{"formula": "InGaAlAs3", "sg": "P3m1, #156", "case": "(11-20) face, thickness t = 4.1 Å", "xc": "DFT-LDA", "calculated band gap [eV]": 1.60}
{"formula": "FeB-type titanium monosilicide", "case": "(001) face, thickness t = 9.9 Å", "xc": "r2SCAN+rVV10", "calculated band gap [eV]": 0.00, "experimental value": "bulk TiSi (Pnma): band gap 0 eV (metallic, no gap)"}
{"formula": "In2AlGaO6", "sg": "Pm, #6", "xc": "GGA-PBE", "calculated band gap [eV]": 1.60}
{"formula": "aluminium monoxycarbide", "sg": "R3m, #160", "case": "(11-20) face, thickness t = 9.7 Å", "xc": "HSEsol", "calculated band gap [eV]": 0.90}
{"formula": "In3Se2S", "sg": "Cm", "case": "sheet, 2 layers", "xc": "PBE+D3(BJ)", "calculated band gap [eV]": 1.14}
{"formula": "ordered Si0.25Ge0.75", "sg": "Imm2, #44", "xc": "HSE", "calculated band gap [eV]": 0.70}
{"formula": "InGa2Se2S", "sg": "Cm, #8", "xc": "PBE0@PBE", "calculated band gap [eV]": 2.13}
{"formula": "magnesium wolframate", "sg": "I4_1/amd, #141", "case": "(110) face, thickness t = 9.5 Å", "xc": "SCAN", "calculated band gap [eV]": 4.33, "experimental value": "bulk MgWO4 (wolframite, P2/c): band gap 4.06 eV (direct, optical absorption)"}